DFT results

Compound; Space group; System; Method; Remark; Result
tetragonal BiCa2; I4/mmm; (101) surface, top layer a half-occupied layer of Ca, then Ca and Bi, from the bulk band edges; HSE; -; electron affinity χ 2.39 eV
triclinic Dy2CuS2O14Te2; P-1; (010) surface, top layer O, then O and Te, from the bulk band edges; r²SCAN; 4f levels left out; electron affinity χ 5.17 eV
Mg2FeIr5B2; P4/mbm; (310) surface, ending in Fe2Ir2B2 over Mg; r²SCAN; -; vacuum work function 4.70 eV
triclinic C20H14O2; P-1; F substituting for O, chemical potentials set by the host's decomposition products; r2SCAN+rVV10 with HSE06 band edges; further charges may be stable; "formation energy in the +1 charge state with the Fermi level at the valence band maximum -0.49 eV; formation energy in the 0 charge state with the Fermi level at the valence band maximum 0.86 eV; formation energy in the -1 charge state with the Fermi level at the valence band maximum 5.08 eV"
SnTeS4; P2/m; -; r2SCAN+rVV10; -; "exfoliation energy 16.6 meV Å⁻²; energy cost per atom of exfoliating a layer 67 meV/atom; exfoliation energy from a more stable stacking 16.9 meV Å⁻²"
hexagonal tungsten carbide; -; (0001) surface, top layer a half-occupied layer of C, then W; r²SCAN; -; displacement of surface carbon atoms away from the middle of the slab -0.29 angstrom
Sr2Zn2Sb2O; P63/mmc; (0001) surface, ending in Zn over Sb, from the bulk band edges; r²SCAN; -; ionization potential (IP) 4.70 eV
half-Heusler BiNiSc; F-43m; Te substituting for Bi, growth conditions most conducive to defect formation; r2SCAN with HSE06 band edges; -; formation energy with the Fermi level at midgap 0.34 eV